Simulation summary

TASK gives a C vacancy near the interface of SiO2 on 4H-SiC(11-20) (0.8 Å into the 4H-SiC from interface 2, at a site bonded to 1 O + 3 Si) (remark: one site in one model; a metastable level in HSE06; the defect moves or rebonds away from this site; includes a wider rearrangement of the stack; the same calculation in HSE06 missed its lab check) an ε(+1/0) − E$_{VBM}$, 4H-SiC of 1.82 eV.